monoclinic LaYO₄ (Cm, No. 8)
functional: PBEsol's bands and phonons, by Fröhlich's formula
Fröhlich parameter max(α_e, α_h): 3.8

wolframite TaInO₄
functional: PBEsol's bands and phonons, by Fröhlich's formula
Fröhlich parameter max(α_e, α_h): 3.1